DFT results

[r2SCAN shifted to the HSE06 gap] trigonal MgRu2O6 (magnesium ruthenium oxide) (P-31m): refractive index at 589 nm (E ⊥ c) = 3.54, real part of the refractive index for E ∥ c at 589 nm = 3.31
[r2SCAN shifted to the HSE06 gap + SOC] Bi2AlS4Br (C2/m): refractive index at 589 nm at 5° to the c axis = 3.25, index of refraction at 589 nm approximately perpendicular to the bc-plane = 3.59, nb(589 nm) = 3.66
[r2SCAN+rVV10 shifted to the HSE06 gap] LaBrClF (R3m): refractive index at 589 nm (E ⊥ c) = 1.86, real part of the refractive index for E ∥ c at 589 nm = 1.83
[r2SCAN shifted to the HSE06 gap] tetragonal Pt2SeS (P-4m2): refractive index at 589 nm (E ⊥ c) = 3.55, real part of the refractive index for E ∥ c at 589 nm = 4.70